First-principles data

At the r2SCAN+D3(BJ) level, ordered BiInSe2Te0.25S0.75 (Pm, no. 6) shows a directional harmonic mean hole mass ⟨1/m_h*⟩⁻¹ of 0.385 m0.
At the r2SCAN level, AlNO8Sc4Si (P21/c, no. 14) shows a directional harmonic mean hole mass ⟨1/m_h*⟩⁻¹ of 3.709 m0, a polycrystalline shear modulus in the Voigt-Reuss-Hill approximation of 73.19 GPa, a VRH Young's modulus of 191.2 GPa, a polycrystalline Poisson's ratio ν (Hill average) of 0.306 and a polycrystalline longitudinal elastic wave velocity v_l of 8.490 km/s.